First-principles data

[PBEsol] WTiC2 [No. 157], Mn_{Ti} center (3-fold site), 1 out of 9: substitutional energy = 1.0 eV
[r2SCAN] Zr5TaGe4 [No. 83], neutral V_{Zr} center (4-fold site), 30 atoms/cell: density of states N(E) averaged over approximately E_F ± 0.4 eV = 0.542 states/eV per atom
[r2SCAN] Mg4IrCu3 [P4/mmm], neutral Cu vacancy (site 3 of 3), 32-atom cell: mean outward relaxation of the nearest neighbours around the defect = -0.019 Å, displacement d_max of the most displaced host atom = 0.072 Å
[LDA] WMoS3Se [No. 8], neutral Se_{S} center (site 2 of 3), 36 atoms/cell: calculated maximum gap around the Fermi energy = 0.829 eV, calculated HOMO-LUMO energy gap ΔE_HL = 0.829 eV
[PET-OMat-S (machine-learned potential)] Sn4SbAs2 [No. 121]: mean atomic volume = 31 Å^3/atom
[HSE06] ZrTa2WC4 [R3m], (11-20) surface, 7.9 Å film (remark: doubtful: the k-mesh, or the interpolation on it, may be too coarse): vacuum work function = 3.7 eV
[r²SCAN+rVV10] Ta2NiS4 [No. 164] (remark: doubtful: differences from other cells or methods may come from unequal k-meshes, smearings or other settings): total magnetic moment per atom = 0.2 μB per atom
[SCAN+rVV10] ZrSn4S2Se8 [No. 156], neutral V_{Sn} center (site 3 of 4), 45-atom supercell, referenced to the pure elements (remark: doubtful: it includes the strain energy of another functional's geometry): defect formation enthalpy ΔH_f = 4.9 eV